First-principles data

- Ba2Pd6GaAs [R-3m]: DFT (r2SCAN) Ba 5d partial density of states at the Fermi level per eV per Ba atom 0.066, Pd 4d partial density of states at the Fermi level per eV per Pd atom 0.13, Ga 4s partial density of states at the Fermi level per eV per Ga atom 0.001, Ga 4p partial density of states at the Fermi level per eV per Ga atom 0.065, As 4s partial density of states at the Fermi level per eV per As atom 0.001, As 4p partial density of states at the Fermi level per eV per As atom 0.25
- SnAg3Ca4 [Pmm2, #25]: DFT (r2SCAN) Ca 3d partial density of states at the Fermi level per eV per Ca atom 0.42, Ag 4d partial density of states at the Fermi level per eV per Ag atom 0.021, Sn 5s partial density of states at the Fermi level per eV per Sn atom 0.020, Sn 5p partial density of states at the Fermi level per eV per Sn atom 0.56
- AgPtLa2 [P21/m, #11]: DFT (r2SCAN) La 5d partial density of states at the Fermi level per eV per La atom 1.17, La 4f partial density of states at the Fermi level per eV per La atom 0.12, Pt 5d partial density of states at the Fermi level per eV per Pt atom 0.13, Ag 4d partial density of states at the Fermi level per eV per Ag atom 0.039
- In2MgSr [Pnma, #62]: DFT (r2SCAN) Sr 4d partial density of states at the Fermi level per eV per Sr atom 0.35, In 5s partial density of states at the Fermi level per eV per In atom 0.071, In 5p partial density of states at the Fermi level per eV per In atom 0.25
- HfScLa2P4 [P2/m, #10]: DFT (r2SCAN) La 5d partial density of states at the Fermi level per eV per La atom 0.30, La 4f partial density of states at the Fermi level per eV per La atom 0.060, Sc 3d partial density of states at the Fermi level per eV per Sc atom 0.25, Hf 5d partial density of states at the Fermi level per eV per Hf atom 0.40, P 3p partial density of states at the Fermi level per eV per P atom 0.075
- ordered Ba0.25Sr0.75Ag [Im-3m, #229]: DFT (r2SCAN) Ba 5d partial density of states at the Fermi level per eV per Ba atom 1.15, Sr 4d partial density of states at the Fermi level per eV per Sr atom 1.00, Ag 4d partial density of states at the Fermi level per eV per Ag atom 0.033
- Sr2Pt4GeSi3 [P-4m2]: DFT (r2SCAN) Sr 4d partial density of states at the Fermi level per eV per Sr atom 0.39, Pt 5d partial density of states at the Fermi level per eV per Pt atom 0.29, Ge 4s partial density of states at the Fermi level per eV per Ge atom 0.032, Ge 4p partial density of states at the Fermi level per eV per Ge atom 0.33, Si 3p partial density of states at the Fermi level per eV per Si atom 0.42
- LuRh4B4-type Rh4TmB4: DFT (r2SCAN) Tm 5d partial density of states at the Fermi level per eV per Tm atom 0.41, Rh 4d partial density of states at the Fermi level per eV per Rh atom 0.51, B 2p partial density of states at the Fermi level per eV per B atom 0.23
- SnNi2Hf2 [P4/mbm, #127]: DFT (r2SCAN) Hf 5d partial density of states at the Fermi level per eV per Hf atom 0.46, Ni 3d partial density of states at the Fermi level per eV per Ni atom 0.24, Sn 5s partial density of states at the Fermi level per eV per Sn atom 0.019, Sn 5p partial density of states at the Fermi level per eV per Sn atom 0.17
- SnNi [P6/mmm, #191]: DFT (r2SCAN) Ni 3d partial density of states at the Fermi level per eV per Ni atom 0.61, Sn 5s partial density of states at the Fermi level per eV per Sn atom 0.11, Sn 5p partial density of states at the Fermi level per eV per Sn atom 0.46
- Hf4TiIn [C2/m]: DFT (r2SCAN) Hf 5d partial density of states at the Fermi level per eV per Hf atom 0.81, Ti 3d partial density of states at the Fermi level per eV per Ti atom 1.15, In 5s partial density of states at the Fermi level per eV per In atom 0.030, In 5p partial density of states at the Fermi level per eV per In atom 0.22
- In4Sr2Ba3 [P-3m1, #164]: DFT (r2SCAN) Ba 5d partial density of states at the Fermi level per eV per Ba atom 0.69, Sr 4d partial density of states at the Fermi level per eV per Sr atom 0.36, In 5s partial density of states at the Fermi level per eV per In atom 0.036, In 5p partial density of states at the Fermi level per eV per In atom 0.81